Simulation summary

compound; system; theory; remark; result
unsupported 6-cation-layer Hf₀.₅Zr₀.₅O₂ (010) slab cleaved from the monoclinic P21/c phase; Hf and Zr in alternate planes, at +3% biaxial strain, bare; one-shot HSE06 on r²SCAN+rVV10 orbitals and geometries; "not checked against measurements; the k-mesh can miss a band edge"; "IP (surface with the higher vacuum level) 8.67 eV; IP (surface with the lower vacuum level) 8.60 eV; EEA on the high-vacuum-level side of the film 3.42 eV; electron affinity χ at the face with the lower vacuum level 3.35 eV; calculated band gap (counting any surface states) 5.25 eV"
a free-standing (011) film of 8 cation layers cut from monoclinic (P21/c) ZrO2; with 3 H2O taken up on each face per 38 Å² cell; r²SCAN+rVV10; "the same calculation in HSE06 missed its lab check; sensitive to the arrangement of H; the k-mesh can miss a band edge"; mean bulk-based ionization potential (IP) of the top and bottom surfaces 5.98 eV
free-standing HfO₂ slab (parent phase: polar orthorhombic Pca21, orientation: (010), cation layers: 4); polar axis c, in-plane lattice relaxed, with areas as cut, bare; one-shot HSE06 on r²SCAN+rVV10 orbitals and geometries; "not checked against measurements; the k-mesh can miss a band edge"; "IP (average of both sides) 8.27 eV; Eea averaged over the two sides 2.82 eV; calculated band gap (counting any surface states) 5.45 eV"